Q: What does DFT-PBE give for SnSi4Ge5 [Imm2] (+1.5% shear strain between [001] and [100]) (remark: doubtful: the gap is so narrow that the bands may be inverted)?
A: The harmonic mean of the directional hole effective masses is 0.097 m₀.

Q: What does DFT-PBEsol give for Mg₃Ti₂O₇ [#36] (+2.4% equibiaxial strain in (001)) (remark: doubtful)?
A: The harmonic mean of the directional hole effective masses is 1.061 m₀.